Simulation summary

r²SCAN with HSE06 band edges gives Mg vacancy in La2MgPtO6 (space group P21/c) (in the growth that favours it most) (remark: further charges may be stable) a ΔEf(q = -1) with the Fermi energy at the VBM of 3.02 eV and a ΔEf(q = -2) with the Fermi energy at the VBM of 3.71 eV.